Calculated properties

orthorhombic TaRuRhPt in No. 47
functional: r2SCAN
real dielectric function ε1(633 nm): 22
imaginary part of the dielectric function at 633 nm: 44

LaSbO3 in R3m
functional: r2SCAN
effective mass of electrons in the (001) plane: 0.87 m0
effective electron mass in the c direction: 0.70 m0

Rb2PuBr4 in C2/m
functional: HSE06
theoretical band gap: 0.89 eV

CsMo6Se7 in R-3
functional: r2SCAN
compression modulus: 34 GPa

LiCa2ScTe4 in P2/m
functional: r2SCAN+rVV10
conduction-band density-of-states effective mass: 0.84 m0
CB effective density of states at 300 K: 1.9e+19 cm⁻³
energy of the next conduction band above the lowest one: 0.97 eV
effective hole mass: 0.53 m0
valence band DOS mass: 0.69 m0
effective DOS Nv (T = 300 K): 1.4e+19 cm⁻³

LaCu9Ag2 in R-3m
functional: r2SCAN
Fermi-level density of states: 0.37 per eV per atom

Ni2PtIn in P4/mmm
functional: r2SCAN
density of states at the Fermi level with spin-orbit coupling: 0.59 per eV per atom

hexagonal LaZr3N4 in No. 194
functional: r2SCAN
free-carrier plasma energy without interband screening: 5.06 eV
minimum principal-axis bare plasma energy ħω_p,min: 4.83 eV
lowest plasmon excitation energy: 2.68 eV
above-plasmon transparency window width: 0.00 eV
plasmonic FOM (−Re ε/Im ε) at 633 nm: 3.0
solar-weighted absorptance of an optically thick sample: 30 %

tetragonal Fe5Ga2Al in No. 139
functional: r2SCAN
average volume per atom: 12.6 Å³ per atom

monoclinic NiSbTe3 in No. 12
functional: r2SCAN+rVV10
real dielectric function ε1(633 nm): 0.09
imaginary part of the dielectric function at 633 nm: 24

triclinic C18H12Cl2MnN6 in No. 2
functional: r2SCAN+rVV10
shortest C–H distance: 1.08 angstrom
shortest C–N distance: 1.32 angstrom
shortest Mn–N distance: 2.15 angstrom
shortest Mn–Cl distance: 2.32 angstrom

tetragonal V2FeNiIr2Al2 in No. 115
functional: r2SCAN
average QTAIM charge of V: 1.18 e
average QTAIM charge of Fe: -0.32 e
average QTAIM charge of Ni: -0.58 e
average QTAIM charge of Ir: -2.76 e
average QTAIM charge of Al: 2.03 e

tetragonal MgIn2Sn in No. 99
functional: r2SCAN
volume-normalised absorption cross-section of a small spherical particle in water over 400–700 nm: 4.4 μm²/μm³
volume-normalised absorption cross-section of a small spherical particle in water over 700–1350 nm: 1.3 μm²/μm³

tetragonal Bi2CoFeO6 in No. 99
functional: r2SCAN
⟨μ_spin(Co)⟩ including induced moments: 3.71 μ_B
⟨μ_spin(Fe)⟩ including induced moments: 4.81 μ_B

La4NiTe in P21/m
functional: r2SCAN
average volume per atom: 31.5 Å³ per atom

tetragonal Mg8In5Sn in No. 82
functional: r2SCAN
average atomic basin volume of magnesium from Bader analysis: 8.9 Å3
average atomic basin volume of indium from Bader analysis: 43.7 Å3
average atomic basin volume of tin from Bader analysis: 46.7 Å3